Computed values

Fe$_{3}$InSn$_{2}$ intermetallic in No. 191 (at p = 16 GPa) was studied in PBEsol+DMFT, where its largest screened d-shell local moment in the paramagnetic phase equals 1.274 Bohr magnetons, its maximum equal-time d-shell moment equals 2.011 Bohr magnetons and its quasiparticle mass renormalisation equals 3.243.

ReMoSe4 in Cmmm was studied in PBEsol+DMFT, where its largest screened d-shell local moment in the paramagnetic phase equals 0.240 Bohr magnetons, its maximum equal-time d-shell moment equals 1.820 Bohr magnetons and its quasiparticle mass renormalisation equals 1.088.

Within PBEsol+DMFT, Mn$_{2}$FePd$_{6}$ intermetallic in No. 69 (remark: not the ground state) is found to have a largest screened d-shell local moment in the paramagnetic phase of 3.942 Bohr magnetons and a maximum equal-time d-shell moment of 4.038 Bohr magnetons.

Within PBEsol+DMFT, Rh3Co in Pm-3m (+0.75% uniaxial strain along [110]) is found to have a largest screened d-shell local moment in the paramagnetic phase of 0.838 Bohr magnetons, a maximum equal-time d-shell moment of 1.695 Bohr magnetons and a quasiparticle mass renormalisation of 1.622.

BaN$_{2}$NbO$_{8}$ in No. 164 was studied in PBEsol+DMFT, where its largest screened d-shell local moment in the paramagnetic phase equals 0.583 Bohr magnetons, its maximum equal-time d-shell moment equals 1.468 Bohr magnetons and its quasiparticle mass renormalisation equals 1.913.

HNiS$_{2}$ in No. 31 was studied in PBEsol+DMFT, where its largest screened d-shell local moment in the paramagnetic phase equals 0.068 Bohr magnetons, its maximum equal-time d-shell moment equals 1.046 Bohr magnetons and its quasiparticle mass renormalisation equals 1.173.

C49 TiSi2 in Cmcm was studied in PBEsol+DMFT, where its largest screened d-shell local moment in the paramagnetic phase equals 0.026 Bohr magnetons, its maximum equal-time d-shell moment equals 1.633 Bohr magnetons and its quasiparticle mass renormalisation equals 1.100.

MnNi6In in P4/mmm was studied in PBEsol+DMFT, where its largest screened d-shell local moment in the paramagnetic phase equals 3.269 Bohr magnetons and its maximum equal-time d-shell moment equals 3.498 Bohr magnetons.

Within PBEsol+DMFT, HfMnCoPt intermetallic in No. 47 (under biaxial strain of +0.5% in the (001) plane) is found to have a largest screened d-shell local moment in the paramagnetic phase of 3.179 Bohr magnetons and a maximum equal-time d-shell moment of 3.409 Bohr magnetons.

Within PBEsol+DMFT, CrPt$_{6}$P (chromium platinum phosphide) in No. 123 is found to have a largest screened d-shell local moment in the paramagnetic phase of 3.891 Bohr magnetons and a maximum equal-time d-shell moment of 4.049 Bohr magnetons.

Within PBEsol+DMFT, Y$_{2}$Ni$_{4}$AlSi$_{3}$ (yttrium nickel aluminum silicide) in No. 115 (+1.6% biaxial (001) strain at constant perpendicular cell length) is found to have a largest screened d-shell local moment in the paramagnetic phase of 0.087 Bohr magnetons, a maximum equal-time d-shell moment of 1.010 Bohr magnetons and a quasiparticle mass renormalisation of 1.158.

RbNaLiNiO2 in I-4m2 was studied in PBEsol+DMFT, where its largest screened d-shell local moment in the paramagnetic phase equals 1.006 Bohr magnetons and its maximum equal-time d-shell moment equals 1.163 Bohr magnetons.